Task: estimate the r2SCAN result for Ga8Al4As2BiSb9 (Cm) (far pair).
Answer: calculated HOMO-LUMO energy gap ΔEHL 0.000 eV

Task: estimate the HSE06 result for Zn substituting for Bi in Bi2CuO4 (P4/ncc) (1 in 8) (remark: not the ground state).
Answer: calculated HOMO-LUMO energy gap ΔEHL 0.000 eV, total spin magnetic moment of the cell 3 μB and largest local spin magnetic moment μ_spin 0.705 μB

Task: estimate the r2SCAN result for a neutral Sb-on-As antisite (next to 1 Ga and 3 In) in In6GaAs2Sb5 (Cm) (42-atom cell).
Answer: calculated HOMO-LUMO energy gap ΔEHL 0.000 eV

Q: What does DD-r²SCANH give for Ta_Ga in zinc-blende GaP (F-43m) (substitution level 1/16)?
A: The calculated HOMO-LUMO energy gap ΔEHL is 1.313 eV, the total spin magnetic moment of the cell is 2 μB and the largest local spin magnetic moment μ_spin is 0.978 μB.